Calculated properties

When TaNbCr2B4 (Cm) is calculated with r²SCAN, the average distance between Nb and its 7 nearest neighbours is 2.345 Å and the average distance between Ta and its 7 nearest neighbours is 2.344 Å.